[HSE] 3C-SiC (F-43m), B on C's site next to B on C's site, 3C polytype, charge +1, spin 1/2, about Cs symmetry, nucleus: Si with 3 C at 1.88 to 1.89 Å and 1 B at 1.94 Å, 1.94 Å from the atom with the most spin, mean of 2 alike (remark: probably depends on the cell's size; the isotropic part lacks core polarization): isotropic hyperfine constant a(²⁹Si) = 9.68 MHz, anisotropic part b of the silicon-29 hyperfine interaction (where A∥ = a + 2b) = -0.34 MHz
[HSE] diamond cubic silicon (Fd3̄m), magnesium interstitial (Mgᵢ), charge +1, spin 1/2, about Td symmetry, nucleus: Si with 4 Si at 2.36 Å, 4.73 Å from the atom with the most spin, mean of 4 alike (remark: probably depends on the cell's size; sensitive to the k-mesh; the isotropic part lacks core polarization): isotropic hyperfine constant a(²⁹Si) = -25.1 MHz, anisotropic part b of the silicon-29 hyperfine interaction (where A∥ = a + 2b) = -0.36 MHz